Simulation summary

r²SCAN with semicore states gives an In atom (bonded to 6 O at 2.14 to 2.37 Å) in a-InGaZnO4 (cooling rate 270 K/ps) (quenched sample no. 4, free of defects) (remark: such values missed their lab check, which had only other elements; a learned potential made the glass) a ¹¹⁵In NQCC (C_Q) of 262 MHz.